First-principles data

We ran r2SCAN on Ta2TiVC4 (Pmm2, orthorhombic) and found that its volume is 10.8 Å³ per atom.
We ran PBEsol on La4Pd2Zn2BC (I4/mmm) (+1.2% uniaxial strain along [100]) and found that its volume is 22.5 Å³ per atom.